As measured, unstrained CuAlO2 (delafossite, R-3m) has a thermal conductivity of 3.5 W/(m K) (298 K) and a thermal conductivity of 3.5 W/(m K) (298 K, bulk material). PET-OMat-S (machine-learned potential) gives 3R-CuAlO$_2$ (+1% uniaxial strain along [0001]) a κ$_l$,avg (300 K) of 47.65 W/(m·K), a lattice thermal conductivity perpendicular to the c axis at 300 K of 42.02 W/(m·K), a lattice contribution to the c-axis thermal conductivity at 300 K of 58.91 W/(m·K) and an average κ$_L$ at 300 K (isotopically pure) of 48.23 W/(m·K). r2SCAN predicts that YNi$_4$Sn [Cmmm, orthorhombic] has a density of states within about 0.2 eV of the Fermi energy of 0.748 states/eV per atom. HSE12s gives SbO$_2$At [Cmcm, orthorhombic] (remark: doubtful) a density of states within about 0.2 eV of the Fermi energy of 0.244 states/eV per atom. PBEsol gives SrAgSCl [P4/nmm, tetragonal] (+2.4% uniaxial strain along [001], other dimensions held) a ΔE vs. the undeformed cell of 2.550 meV per atom and an applied uniaxial stress (σ > 0 for tension) of 1.523 GPa.